At the HSE06 on r2SCAN+rVV10 geometries level, Pca2₁ HfO2 (coherent (nucleation-free) switching with polar-spacer role reversal, (111) film, -3% biaxial strain) (remark: not checked against measurements) shows a ΔEsw (switching barrier) of 27.4 meV per formula unit.